Computed values

Crystal; Symmetry; Functional; Averaged hole mass from the r2SCAN meta-GGA [m_0]; Conduction-band density of states effective mass [m_0]; Effective electron mass m_n* in the direction of lowest mass [m_0]; Electron effective mass in the heaviest direction [m_0]; Energy separation to the next conduction band at the CBM [eV]; DOS effective mass m_d* for holes [m_0]
KO2Tl; R-3m, no. 166; a calculation of effective masses (r2SCAN on HSE06's structure, without spin-orbit coupling); 2.02; 0.33; 0.30; 0.41; 4.58; 7.19